bare W(110) slab, ZrCl4 adsorbed on a full inhibitor layer of butanethiol (bound by BuSH → C4H9S* + ½ H2; 6.1 per nm²), less one molecule per cell,, 1.48 nm² cell
functional: transition-state theory on r2SCAN+rVV10
remark: not checked against measurements; it binds more strongly between the inhibitors; rates may be too high at low temperature; the reference layer relaxed to a lower form; with estimated vibrations
Arrhenius activation energy of molecular desorption (250 °C): 0.40 eV
log10 of the prefactor of molecular desorption in s⁻¹ (250 °C): 16.4
log10 of the rate constant of molecular desorption in s⁻¹ (150 °C): 11.5
log10 of the rate constant of molecular desorption in s⁻¹ (250 °C): 12.5
log10 of the rate constant of molecular desorption in s⁻¹ (350 °C): 13.1

bare Ru(0001) slab, RuO4 adsorbed on a full inhibitor layer of 1-octanethiol (bound by OctSH → C8H17S* + ½ H2; 5.7 per nm²), 1.57 nm² cell
functional: transition-state theory on rev-vdW-DF2//r2SCAN+rVV10
remark: not checked against measurements; it binds more strongly between the inhibitors; the adsorbed precursor is ionized, so this holds only at about one per cell; with estimated vibrations
Arrhenius activation energy of molecular desorption (250 °C): 0.51 eV
log10 of the rate constant of molecular desorption in s⁻¹ (150 °C): 9.3
log10 of the rate constant of molecular desorption in s⁻¹ (250 °C): 10.5
log10 of the rate constant of molecular desorption in s⁻¹ (350 °C): 11.2

clean amorphous HfO2, tetrakis(dimethylamido)hafnium adsorbed on a full inhibitor layer of aniline (bound by aniline → C6H6N* + H*; 1.7 per nm²), 1.19 nm² cell
functional: transition-state theory on r2SCAN+rVV10
remark: not checked against measurements; one patch of a glass that a learned potential made; with estimated vibrations
Arrhenius activation energy of molecular desorption (250 °C): 1.70 eV
log10 of the prefactor of molecular desorption in s⁻¹ (250 °C): 23.0
log10 of the rate constant of molecular desorption in s⁻¹ (150 °C): 2.8
log10 of the rate constant of molecular desorption in s⁻¹ (250 °C): 6.6
log10 of the rate constant of molecular desorption in s⁻¹ (350 °C): 9.2

bare (100) face of TiN, MoCl5 adsorbed on a full inhibitor layer of isopropanol (bound by iPrOH → C3H7O* + ½ H2; 5.0 per nm²), 1.78 nm² cell
functional: transition-state theory on rev-vdW-DF2//r2SCAN+rVV10
remark: not checked against measurements; each molecule is taken to wait as the bound ion; the adsorbed precursor is ionized, so this holds only at about one per cell; with estimated vibrations
Arrhenius activation energy of molecular desorption (400 °C): 1.53 eV
log10 of the rate constant of molecular desorption in s⁻¹ (250 °C): 2.1
log10 of the rate constant of molecular desorption in s⁻¹ (400 °C): 5.4
log10 of the rate constant of molecular desorption in s⁻¹ (550 °C): 7.5